DFT results

Crystal, Space group, Theory, Energy relative to the composition-weighted average of NaAlPo₂ and NaAlTe₂ in their I4/mcm forms [meV atom⁻¹]
AlNaPoTe, #46, vdW-DF-C09, 3.488